r2SCAN meta-GGA run on a Si dangling bond (backed by three Si) with added H near the interface of Al2O3 on Si(001), 0.9 Å into the Si from interface 1, the upper (001) face of Si against Al2O3 (remark: one site in one model; a lower structure may be missing; the same calculation in HSE06 missed its lab check) finished: BE w.r.t. interstitial H at 7.9 Å into Si (BE > 0 if bound, EF = E_VBM of Si) = 1.91 eV, energy gained on trapping H from an interstitial site 7.9 Å deep in the Si with EF at Si midgap = 2.29 eV, energy cost of moving the bound H to an interstitial site 7.9 Å into the Si when the Fermi level lies at the Si conduction band minimum (CBM) = 1.88 eV